DFT results

PbTi2SnO6 [P4/mmm] by mBJ (remark: doubtful) => electron band mass 0.85 m0
AgYSe2 [P3m1] by GGA-PBEsol => electron band mass 0.15 m0
ScAlN2 [P3m1], cell parameters taken from InAlN2 by LDA (remark: doubtful) => electron band mass 1.46 m0
RbAgO [I4/mmm], -1.5% (100) biaxial strain, out-of-plane dimension fixed by WC => electron band mass 0.51 m0
Ge2SSe, sheet, +2.4% biaxial strain in its plane by LDA (remark: doubtful) => electron band mass 0.22 m0
GeSi2 [Imma], pressurized to 4.5 GPa by GFN1-xTB (tight binding) (remark: doubtful: the gap is so narrow that the bands may be inverted) => electron band mass 0.37 m0
Sc2O2Se [I4/mmm] by LDA => electron band mass 3.06 m0
NaInO2 [R-3m], -1% uniaxial strain along [11-20] by revPBE+D3(BJ) => electron band mass 0.30 m0
potassium tetrafluorochlorate(III) [I4/mcm] by r²SCAN => electron band mass 1.61 m0
KBiHf2O6 [Amm2] by GGA-PBE (remark: doubtful) => electron band mass 1.11 m0
MgSnTa2O8 [Amm2], (010) plane strained biaxially by -0.5% by r²SCAN => electron band mass 1.07 m0
hafnium germanate [P2_1/m] by GGA-PBE => electron band mass 0.47 m0
Pb2ZrTiO6 [P4/mmm] by rSCAN (remark: doubtful) => electron band mass 0.81 m0
germanous oxide [Cmce] by LDA => electron band mass 0.34 m0
Ga4Al4P3As5 [Pm], -1.6% strain applied along the [010] axis by GGA-PBEsol (remark: doubtful) => electron band mass 0.15 m0
GeSi7C8 [P3m1], -1% strain applied along the [0001] axis by rVV10 => electron band mass 0.37 m0